First-principles data

With AM05, we obtain for neutral S_{Pb} (site 3 of 3) in SnPb5S4Se2 (P2/m) (periodic cell with 24 atoms) a calculated electronic gap between occupied and empty levels of 0.000 eV.
With LDA, we obtain for Br substituting for S (site 1 of 3) in Pb4SnS3Te2 (Fmm2) (1 in 9) a calculated electronic gap between occupied and empty levels of 0.000 eV.
With HSE06, we obtain for neutral V_{Pd} in palladium ditelluride (Pa-3) (periodic cell with 24 atoms) a calculated electronic gap between occupied and empty levels of 0.000 eV.
With r²SCAN, we obtain for a neutral Se vacancy (site 6 of 7) in W4SSe7 (P3m1) (36-atom cell) a calculated electronic gap between occupied and empty levels of 0.330 eV.
With PBEsol, we obtain for Ga_{Si} in Si3Sb4 (I-43d) (16.7% Ga-doped) a calculated electronic gap between occupied and empty levels of 0.000 eV.
Calculations on As substituting for Si (next to 4 Si) in SnGeSi4 (P3m1) (1 in 16) with PW91 yield a calculated electronic gap between occupied and empty levels of 0.000 eV.
Calculations on Rb2SnBr3Cl3 (Fmm2) with HSE06 yield a calculated electronic gap between occupied and empty levels of 2.847 eV.
Calculations on PbSn4Se5 (I4/mmm) with TPSS yield a calculated electronic gap between occupied and empty levels of 0.000 eV.
With HSE06, we obtain for neutral Li_{i} in BSbO4 (I-4) (periodic cell with 24 atoms) a calculated electronic gap between occupied and empty levels of 1.252 eV, a total spin moment per cell of 1 μ_B and a highest spin moment of any atom of 0.250 μ_B.
With WC, we obtain for a 2D form of carbon a calculated electronic gap between occupied and empty levels of 0.000 eV.
With r²SCAN, we obtain for Bi_{Si} (site 2 of 3) in ordered Sn1.5Si1.5N4 (Pm) (1 out of 6) a calculated electronic gap between occupied and empty levels of 0.000 eV.
Calculations on ZrSn3Se8 (P-3m1) with revTPSS yield a calculated electronic gap between occupied and empty levels of 0.200 eV.